crystal, space group, system, method, remark, result, measured
AlN, -, "Os at the Al position, in its lowest form at each charge", r²SCAN, not checked against measurements, "relaxation volume ΔV_rel of the 0 charge state 4.7 Å3; formation energy sensitivity to equibiaxial tensile strain in the (001) plane for the defect with charge 0, ∂E_form/∂ε -196 meV/%; strain sensitivity of the defect formation energy under [100] uniaxial tensile stress, signed minimum over orientations (q = 0) -88 meV/%; strain sensitivity of the defect formation energy under [100] uniaxial tensile stress, signed maximum over orientations (q = 0) -33 meV/%", -
bare (111) face of copper, -, "reaction Hf(NEtMe)4 → Hf(NEtMe)3* + NEtMe* (Hf(NEtMe)4 = tetrakis(ethylmethylamido)hafnium) at a full inhibitor layer of acetic acid (bound by AcOH → C2H3O2* + ½ H2; 6.7 per nm²), less one molecule per cell,, 1.48 nm² cell, gas at 10 Pa", transition-state theory on rev-vdW-DF2//r2SCAN+rVV10, "not checked against measurements; the inhibitors move aside, over an unknown barrier; with estimated vibrations", "lg(r_net / s⁻¹) per site, competing pathways excluded, T = 150 °C -16.9; lg(r_net / s⁻¹) per site, competing pathways excluded, T = 250 °C -14.8; lg(r_net / s⁻¹) per site, competing pathways excluded, T = 350 °C -13.3", -
amorphous Al2O3 with 7.2 OH per nm², -, "full inhibitor layer of FC6H4NH2 (bound by FC6H4NH2 + OH* → C6H5NF* + H2O), 1.11 nm² cell, 3.6 molecules per nm²", rev-vdW-DF2//r2SCAN+rVV10, r2SCAN+rVV10 missed its lab check on layers' densities and losses; one patch of a glass that a learned potential made; the full layer is unfavourable at 200 °C and 100 Pa; the slab has a lower form, average reaction energy per molecule 0.17 eV; reaction energy of re-inserting the least stable molecule into the layer 0.37 eV, -
amorphous 1:3:2 indium-gallium-zinc oxide, -, "O atom (bonded to 1 In and 2 Ga; 2.46 Å from the defect) at an O vacancy (charge 0; the missing O was bonded to 1 In and 3 Ga; nearest metals Ga at 1.4 Å, Ga at 1.5 Å, Ga at 2.4 Å, In at 2.4 Å and Ga at 3.2 Å)", LAK on r2SCAN geometries, such values missed their lab check; a learned potential made the glass, NQCC C_Q for ¹⁷O 4.24 MHz, -
rock-salt MgO Σ3 (110)/(114)[1-10] asymmetric tilt grain boundary, -, -, r²SCAN, not checked against measurements, "grain-boundary energy, γGB 2.082 J/m^2; V_exc/A 0.46 Å", -
Re(0001) with a terrace O density of 1.0 per nm², -, "etch step *ReO + *O → ReO2(g) (the Re is an adatom, and takes O from the terrace), 1.05 nm² cell", r2SCAN+rVV10, not checked against measurements, "reaction energy to the adsorbed products, before desorption 0.35 eV; ΔE_rxn with the product adsorbed in its lowest-energy form found -0.16 eV", -
amorphous silicon oxycarbide with 9% C and no H (modelled as Si42C10O64), -, "one Ne atom, at one cell's bottleneck, in a ring of 9 Si and 9 O atoms, centred 2.44 Å from the nearest atom of the undisturbed glass, closest contact Ne to O 2.49 Å", r2SCAN+rVV10, the glass is a bond-switching model, length of the diffusive jump over the energy barrier 3.8 Å; largest net host-atom displacement for the hop across the barrier 0.0 Å; energy barrier for that single jump from its higher-energy side at coarser settings 0.15 eV; ΔE‡ for that one hop from the deeper to the shallower site (coarser settings) 0.20 eV, -
the gas-phase protolysis MoO2F2 + CH3OH → MoO2(CH3O)F + HF, -, -, ωB97M-V//ωB97X-D3(BJ), this method missed its lab check on transition metals' reaction enthalpies, ΔH of reaction at 298 K 6.4 kJ/mol; Gibbs free energy of the products relative to the reactants at 100 °C and 1 bar 9.1 kJ/mol; Gibbs free energy of the products relative to the reactants at 200 °C and 1 bar 10.3 kJ/mol; Gibbs free energy of the products relative to the reactants at 300 °C and 1 bar 11.5 kJ/mol; Gibbs free energy of the products relative to the reactants at 400 °C and 1 bar 12.7 kJ/mol, -
half-monolayer (2×1) phase of O in triply coordinated sites on Mo(110), -, "C atom (bonded to O and Ru, and to 3 Mo of the surface) of intact adsorbed tricarbonyl(1,3-cyclohexadiene)ruthenium, coverage 0.89 per nm²", r2SCAN on r2SCAN+rVV10 geometries, "at best metastable, as a reacted form is lower", "ground-state Bader charge of C 0.04 e; Bader charge on core-ionised C, counting the hole's positive charge -0.56 e; increase in the adsorbate's Bader electron population with the core hole (an overestimate of the charge transfer) 1.09", -
NbC, "Fm-3m, cubic", interstitial W, optB86b-vdW on r2SCAN geometries, not checked against measurements, E_sol(W) vs. bulk W 10.18 eV, -
bixbyite In2O3, "Ia-3, cubic", "Zn at the In position next to an In vacancy, charge -1, spin 1/2, on the In site with 6 O at a mean 2.18 Å and the In site with 6 O at a mean 2.19 Å, about C1 symmetry, nucleus: In with 6 O at 2.14 to 2.35 Å, 3.21 Å from the atom with the most spin", PBEsol on HSE06 geometries, -, indium-115 quadrupole coupling constant eQV_zz/h 165 MHz; local spin population from Voronoi analysis -0.002 electrons, -
amorphous In-Ga-Zn oxide (In:Ga:Zn = 2:1:3), -, "In atom (neighbours O at 2.04, 2.05, 2.20, 2.24 and 2.34 Å; nearest metal In at 3.21 Å; 2.52 Å from the defect) at an O vacancy (charge +2; the missing O was bonded to 2 In and 2 Zn; nearest metals Zn at 2.5 Å, Zn at 2.5 Å, In at 2.5 Å, In at 3.0 Å and Zn at 3.1 Å)", HSE06 ΔSCF on r2SCAN geometries, "not checked against measurements; a learned potential made the glass; without the cell's charged background, about 0.2 eV higher per unit of positive charge", XPS chemical shift ΔEb of the In 3d level relative to its mean in the defect-free film 0.55 eV, -
first transition state in the aqueous cleavage of the Ga-O bond of [Ga(OH)3-OSi(OH)3]⁻ (a cluster model of a silicate of Ga) by F⁻, -, "3 further explicit waters, etchant at 1 mol/L, a path on which the metal first binds the new group; at this point: Ga-F forms", B3LYP-D4/C-PCM, continuum solvation is poor at so high a charge, Ga–O(leaving group) distance 1.883 Å; imag. freq. (abs. value) 62 cm-1; forming Ga–F bond distance 2.301 Å; attack angle relative to the bond to the leaving group 86 °, -
amorphous 1:1:4 indium-gallium-zinc oxide, -, "O atom (bonded to 2 In and 1 Zn; 3.35 Å from the defect) at interstitial H (charge +1; as a hydroxyl; nearest metals Ga at 2.4 Å, Zn at 2.6 Å, In at 2.6 Å, Ga at 3.1 Å and Ga at 3.5 Å)", r²SCAN, such values missed their lab check; a learned potential made the glass, NQCC C_Q for ¹⁷O 6.01 MHz; asymmetry ηQ of the quadrupole coupling tensor 0.57, -
gas-phase dissociative electron attachment e⁻ + PhNHMe → Ph + NHMe⁻, -, parent molecule: N-methylaniline, r2SCAN-D4//ωB97X-D3(BJ), not checked against measurements, 0 K thermochemical threshold energy 3.72 eV, -
Si–N bond cleavage in the silicon nitride cluster model Si(NHSiH3)2F-NHSiH3 by HF with H3PO4 in aqueous solution, -, "3 further explicit waters, etchant at 1 mol/L, its parts already together, associative path", ωB97M-V/SMD//B3LYP-D4, this method missed its lab check, "third-intermediate (adduct) electronic energy relative to the reactants at infinite separation -112.5 kJ/mol; electronic energy of the fourth transition state relative to the separated reactants (2 H transfers) -86.4 kJ/mol; relative electronic energy of intermediate 4 (adduct, separated reactants = 0) -151.2 kJ/mol; electronic energy ΔE of transition state 5 (Si–N scission) with respect to the free reactants -97.2 kJ/mol; electronic energy of the product complex relative to the isolated reactants -132.8 kJ/mol", -
amorphous SiO2 with 1.4 free OH per nm², -, "etch step (*O)3Si(OH) + HF(g) + HF(g) → (*O)3SiF + HF(g) + H2O(g) (HF replacing OH, with a second HF as the proton's relay), at the Si that starts bonded to O at 1.62, O at 1.63, O at 1.65 and O at 1.66 Å, whose 1.62 Å bond breaks, 1.45 nm² cell", transition-state theory on r2SCAN+rVV10, "this method missed its lab check on barriers; a higher saddle may lie on the way; one patch of a glass that a learned potential made; one site of one small amorphous model; the surface is metastable, as it has a lower form", base-10 logarithm of the first-order rate constant in s⁻¹ for reaction of the adsorbed reactant at 25 °C -5.4; base-10 logarithm of the first-order rate constant in s⁻¹ for reaction of the adsorbed reactant at 250 °C 2.9; base-10 logarithm of the first-order rate constant in s⁻¹ for reaction of the adsorbed reactant at 600 °C 7.4, -
bond scission in SiH2Br* yielding SiH2* + Br* on Si-terminated TiSi(210) (axes chosen so that b < c < a), -, -, RPBE//rev-vdW-DF2, -, "ETS − EIS, with the adsorbed reactant as initial state 0.06 eV", -
Zr–O bond cleavage in Zr(OH)3-OZr(OH)3 (a cluster model of ZrO2) by H2PO4⁻ in aqueous solution, -, "3 further explicit waters, etchant at 1 mol/L, a path on which the metal first binds the new group", B3LYP-D4/C-PCM, "this method missed its lab check; the metal has fewer neighbors than in many solids, so may react far more easily than its film; the metal may hold too few waters; ωB97M-V's barriers on metals are below measured ones; forms with a further bridge, which can be much lower, were left out", free energy difference at 25 °C between the two points that fix the ωB97M-V barrier (upper minus lower) 38.6 kJ/mol, -
"dissociative attachment of a free electron to WH6 (gas phase, products WH5⁻ and H)", -, -, CCSD(T)//ωB97X-D3(BJ), not checked against measurements, 0 K thermochemical threshold energy 1.36 eV, -
organosilicate glass (SiCOH) with CH3/Si = 2/3 (Si27C18O45H54 model), -, "reaction Si-CH3 + H2S → Si-SH + CH4 of one molecule with one Si-CH3 bond, at one 1.84 Å bond picked for a low product, with the attacked Si bonded to 3 O and 1 C, and the leaving C to 3 H and 1 Si at angles of 110°, 111° and 111° to the bond, at the transition state", r2SCAN+rVV10, the glass is a bond-switching model, partial-Hessian imaginary frequency (remaining host atoms fixed) 622 cm-1; Si–C distance (attacked atom to leaving atom) 2.14 Å; distance of the molecule's sulfur atom from the attacked silicon atom 2.51 Å; r(S_mol···H_transferred) 1.84 Å; r(leaving C···transferred H) 1.27 Å, -
polar orthorhombic Hf0.5Zr0.5O2 (space group 29) with a cation-site Ce fraction of 12.5%, -, "(001) film at -2% biaxial strain, one quasi-random Hf14Zr14Ce4O64 cell", r2SCAN+rVV10, -, ⟨Z*⟩ of Ce 5.56 e; ⟨Z*⟩ of Hf 5.31 e; ⟨Z*⟩ of Zr 5.40 e; ⟨Z*⟩ of O -2.69 e, -
an extra Mo atom in borosilicate glass with four B to 15 Si, -, "charge 0, mean over cells' lowest sites", DD-PBE0 on r2SCAN geometries, not checked against measurements; the glass is a bond-switching model, solution energy relative to an isolated Mo atom -0.04 eV, -
Zr3Si, "P4_2/n, tetragonal", -, rev-vdW-DF2, -, E_f -0.6 eV per atom, "formation enthalpy = -52 kcal/mol (single crystal, 298.15 K)"